{"compound": "RuRh2Au", "space_group": "P4/mmm", "method": "r2SCAN", "imaginary part of the interband dielectric function at 0.5 eV": 167, "imaginary part of the interband dielectric function at 0.75 eV": 111, "imaginary part of the interband dielectric function at 1 eV": 99, "imaginary part of the interband dielectric function at 1.25 eV": 71, "imaginary part of the interband dielectric function at 1.5 eV": 52, "imaginary part of the interband dielectric function at 2 eV": 30}